DFT results

[r2SCAN meta-GGA] Co2AgCu (11-20) in R3m, rhombohedral, d_slab = 6.5 Å: electronic DOS in a window of about ±0.2 eV centered on the Fermi energy = 0.556 states/eV per atom, electron spin polarization in an energy window around EF = -50.25 %, largest atomic spin magnetic moment = 2.113 μB
[LAK] Pd6AlCd in P4/mmm, tetragonal: electronic DOS in a window of about ±0.4 eV centered on the Fermi energy = 0.708 states/eV per atom
[r²SCAN+rVV10] SrV3O8 in C2/m, monoclinic (remark: doubtful: it includes the strain energy of another functional's geometry): ΔHf = -2.79 eV atom⁻¹
[PBEsol+D3] Hg3SeTe2 (100) in I-4m2, tetragonal, d_slab = 9.1 Å: CBM depth below vacuum = 4.26 eV
[DFT (PBEsol)] Ti2SnN in R3m, rhombohedral: atomic volume = 14.0 Å3/atom
[TM] Ni4AuS8 in F-43m, In substituting for Au, 1 in 4: electronic DOS in a window of about ±0.4 eV centered on the Fermi energy = 0.583 states/eV per atom
[HSE06 hybrid DFT] Zr2Nb2Fe4As3P in Pm, monoclinic (remark: doubtful: it includes the strain energy of another functional's geometry): ΔHf = -0.37 eV atom⁻¹
[r²SCAN+SOC] Sc2RuZn2 in I4/mmm, tetragonal (remark: doubtful): electronic DOS in a window of about ±0.2 eV centered on the Fermi energy = 0.278 states/eV per atom
[r2SCAN meta-GGA] Pd3Te2Se2 in Cm, monoclinic: atomic volume = 21.6 Å3/atom
[r²SCAN+rVV10] TaW3S2Se6 in Pm, monoclinic, neutral Se on the W site (site 2 of 3), 24-atom cell, chemical potentials of the pure elements: formation energy = 3.89 eV
[PET-MAD-S 1.6 (machine-learned potential)] IrAl3 in Cmcm: ΔHf = -0.69 eV atom⁻¹
[PET-OMat-S+D3(BJ) (machine-learned potential)] CdZn4SeTe4 in R3m, rhombohedral: lowest ω_opt(Γ) (< 0 if imaginary) = 19.46 cm⁻¹
[r2SCAN meta-GGA] LaAlSe2 in Pmc21, orthorhombic: atomic volume = 25.0 Å3/atom
[vdW-DF2] rock-salt SnSe, Ir at the Sn position, 1 out of 16 (remark: doubtful): total spin moment ms of the cell = 0.995 μB, largest atomic spin magnetic moment = 0.329 μB
[PET-OMat-S (machine-learned potential)] NbVW2O10 in C2 (remark: doubtful: the cell and its end members may not have kept one structure): NbWO5–VWO5 mixing energy (C2/c endmembers as reference) = 15.11 meV atom⁻¹
[r²SCAN+rVV10] Zr4PN2 in Cmcm, orthorhombic: electronic DOS in a window of about ±0.4 eV centered on the Fermi energy = 0.440 states/eV per atom
[HSE06 hybrid DFT] RhPt3Al4 in R3, rhombohedral, Pd at the Pt position, 1 out of 12: ΔE_sub = 0.22 eV
[PBEsol+DMFT] TmNi2P2 in I4/mmm, tetragonal: largest long-lived d-shell local moment in the paramagnetic state = 0.028 μB, largest instantaneous d-shell magnetic moment = 0.961 μB, quasiparticle mass enhancement 1/Z = 1.136
[r2SCAN meta-GGA] CsMnTe2 in P-1, triclinic, Cd at the Mn position, 1 out of 8: ΔE_sub = 0.75 eV
[DFT (PBEsol)] BaCa3Rh8In4 in R-3m, rhombohedral: calculated Eg = 0.00 eV
[DFT (PBEsol)] Y2IrPd3Ga4 in P-4m2, tetragonal, neutral Pd monovacancy (4-fold site), 30-atom cell, chemical potentials of the pure elements: formation energy = 1.83 eV
[PET-MAD-S 1.6 (machine-learned potential)] Zr5Zn (110) in P4/mmm, tetragonal, d_slab = 6.7 Å: specific surface energy = 1.69 J m-2
[DFT-LDA] CaSc4Pd5 in P4/mmm, (110) surface, 4.7 Å film: work function Φ = 2.99 eV
[r2SCAN meta-GGA] Ge2Si5C (010) in Cm, monoclinic, d_slab = 9.2 Å: calculated Eg = 0.23 eV
[HISS] ScTiNi2 in P4/mmm, tetragonal, Pt at the Ni position, 25% Pt-doped: electronic DOS in a window of about ±0.4 eV centered on the Fermi energy = 0.478 states/eV per atom
[DFT (PBEsol)] Ta2Nb2CN (11-20) in P3m1, trigonal, d_slab = 9.3 Å: electronic DOS in a window of about ±0.2 eV centered on the Fermi energy = 0.680 states/eV per atom
[DFT (PBEsol)] Zr2Ni2GaSb in I-42d, tetragonal: ΔHf = -0.76 eV atom⁻¹
[rVV10] As2Se3 in C2/m, monoclinic, vanadium at the As position (3-fold site), 1 out of 12: total spin moment ms of the cell = 2 μB, largest atomic spin magnetic moment = 1.707 μB
[DFT (PBEsol)] La3YGa4 in P4/mmm, tetragonal, neutral Y monovacancy, 32-atom cell, chemical potentials of the pure elements: formation energy = 2.08 eV
[HISS] K2Pd3Se4 (110) in Fmmm, orthorhombic, d_slab = 5.5 Å: calculated Eg = 0.44 eV
[r2SCAN meta-GGA] CsRbAg2SSe in Pm: effective mass of electrons = 0.47 mₑ
[HSE06 hybrid DFT] ScHfPt4Si2 in Amm2, orthorhombic, neutral Si on the Pt site (site 1 of 2), 32-atom cell, chemical potentials of the pure elements (remark: doubtful: it includes the strain energy of another functional's geometry): formation energy = 2.31 eV